Computed values

* ordered Hf0.5Zr0.5O2 (space group Pc), complex of substitutional lanthanum on the zirconium site and an oxygen monovacancy (La_Zr–V_O), on the O site with 1 Hf + 2 Zr neighbours at a mean 2.11 Å, net spin 1 μB at charge 0 and 0 μB at charge -1: DD-r2SCAN (remark: such barriers missed their lab check, and real ones can be far lower) classical electron capture barrier at charge 0 from the configuration coordinate diagram 0.09 eV, nonradiative electron capture barrier in the Marcus approximation, charge state 0 before capture 0.07 eV